DFT results

Task: estimate the r2SCAN+rVV10 with HSE06 band edges result for R-3m Ge4As2Te7(0001) on a P21/c NdPO4(001) substrate (remark: 4f levels left out).
Answer: valence offset (film less substrate) 3.84 eV and conduction offset (film less substrate) -3.56 eV

Task: estimate the r2SCAN+rVV10 with HSE06 band edges result for P4/nmm Bi2OS2(001) on F-43m ZnS(110).
Answer: valence offset (film less substrate) 0.94 eV and conduction offset (film less substrate) -1.80 eV

Task: estimate the r2SCAN+rVV10 with dielectric-dependent hybrid r2SCAN band edges result for I-42d ZnSnSb2(100) on a F-43m GaSb(100) substrate, fit 2 (remark: not checked against measurements).
Answer: valence offset (film less substrate) 0.07 eV and conduction offset (film less substrate) -0.18 eV

Task: estimate the r2SCAN+rVV10 with HSE06 band edges result for P63/mmc InSe(0001) on C2/m BiSe2(10-1).
Answer: valence offset (film less substrate) -0.26 eV and conduction offset (film less substrate) 0.16 eV

Q: What does r2SCAN+rVV10 with HSE06 band edges give for R-3m MgB9N(10-11) on an I4/mmm Bi2O2Se(112) substrate?
A: The valence offset (film less substrate) is 0.18 eV and the conduction offset (film less substrate) is 1.68 eV.

Q: What does r2SCAN+rVV10 with HSE06 band edges give for P4/nmm Bi2OS2(001) on a P42/nmc ZrO2(001) substrate?
A: The valence offset (film less substrate) is 3.23 eV and the conduction offset (film less substrate) is -1.80 eV.

Q: What does r2SCAN+rVV10 with HSE06 band edges give for Pm-3m K3AuO(100) on an I-42m Cu2ZnGeS4(001) substrate?
A: The valence offset (film less substrate) is -0.48 eV and the conduction offset (film less substrate) is -0.74 eV.

Task: estimate the r2SCAN+rVV10 with HSE06 band edges result for Pbca ZnAs(010) on a R-3m Sr3V2O8(01-12) substrate.
Answer: valence offset (film less substrate) 3.43 eV and conduction offset (film less substrate) -0.90 eV

Task: estimate the r2SCAN+rVV10 with HSE06 band edges result for F-43m AlAs(110) on a Fm-3m PbSe(100) substrate (remark: this method missed its lab check).
Answer: valence offset (film less substrate) -0.09 eV and conduction offset (film less substrate) 1.73 eV

Q: What does r2SCAN+rVV10 with HSE06 band edges give for I4/mmm Dy2O2Te(101) on a Fd-3m Si(111) substrate (remark: 4f levels left out; this method missed its lab check)?
A: The valence offset (film less substrate) is -0.12 eV.

Q: What does r2SCAN+rVV10 with HSE06 band edges give for P63/mmc MoSe2(0001) on a P4/nmm Bi2OS2(001) substrate?
A: The valence offset (film less substrate) is 0.08 eV and the conduction offset (film less substrate) is 0.81 eV.

Q: What does r2SCAN+rVV10 with HSE06 band edges give for Fm-3m K2PdCl6(111) on R-3m Bi2Te3(0001)?
A: The valence offset (film less substrate) is -1.79 eV and the conduction offset (film less substrate) is 0.26 eV.

Task: estimate the r2SCAN+rVV10 with HSE06 band edges result for P-4m2 InGaSb2(001) [zincblende (100)] on a Pnma MgB4(101) substrate (remark: this method missed its lab check).
Answer: valence offset (film less substrate) 0.02 eV and conduction offset (film less substrate) -0.55 eV

Task: estimate the r2SCAN+rVV10 with HSE06 band edges result for Pnma LaAsTe(100) on P63/mmc K3Sb(0001) (remark: this method missed its lab check).
Answer: valence offset (film less substrate) 0.00 eV

Task: estimate the r2SCAN+rVV10 with HSE06 band edges result for R-3m Bi2Te3(0001) on P63/m Ba4Ta2O9(0001).
Answer: valence offset (film less substrate) 0.27 eV and conduction offset (film less substrate) -5.25 eV

Task: estimate the r2SCAN+rVV10 with HSE06 band edges result for F-43m ScNiSb(100) on a P63/mmc SrAgP(10-10) substrate (remark: this method missed its lab check).
Answer: valence offset (film less substrate) 0.02 eV

Task: estimate the r2SCAN+rVV10 with HSE06 band edges result for Fd-3m Bi2Sn2O7(110) on a P42/mnm MgH2(100) substrate.
Answer: valence offset (film less substrate) -0.20 eV and conduction offset (film less substrate) -1.69 eV

Task: estimate the r2SCAN+rVV10 with HSE06 band edges result for Pbca ZnAs(001) on a Pnma Sr2Si(001) substrate.
Answer: valence offset (film less substrate) -0.38 eV and conduction offset (film less substrate) -0.26 eV

Q: What does r2SCAN+rVV10 give for F-43m CuCl(110) on a P-4m2 Si3Ge(112) [diamond structure (110)] substrate (remark: this method missed its lab check)?
A: The valence offset (film less substrate) is -0.17 eV and the conduction offset (film less substrate) is 0.27 eV.

Task: estimate the r2SCAN+rVV10 with HSE06 band edges result for P2/c YTaO4(001) on a Fm-3m AgCl(110) substrate.
Answer: valence offset (film less substrate) -1.94 eV and conduction offset (film less substrate) 1.33 eV

Q: What does r2SCAN+rVV10 with HSE06 band edges give for C2/c Y2MoO6(100) on a Fd-3m MgIn2S4(100) substrate (remark: this method missed its lab check)?
A: The valence offset (film less substrate) is -0.50 eV and the conduction offset (film less substrate) is 0.10 eV.

Q: What does r2SCAN+rVV10 with HSE06 band edges give for P4/nmm TmOI(001) on a R-3 Ba2BiSbO6(01-12) substrate (remark: 4f levels left out)?
A: The valence offset (film less substrate) is -1.32 eV and the conduction offset (film less substrate) is 0.09 eV.

Q: What does r2SCAN+rVV10 with HSE06 band edges give for P63/mmc WS2(0001) on a F-43m GaN(111)A substrate?
A: The valence offset (film less substrate) is 0.24 eV and the conduction offset (film less substrate) is -1.27 eV.

Task: estimate the r2SCAN+rVV10 with HSE06 band edges result for Imma MgB7(010) on a C2/m BiSe2(100) substrate.
Answer: valence offset (film less substrate) -0.33 eV and conduction offset (film less substrate) 1.11 eV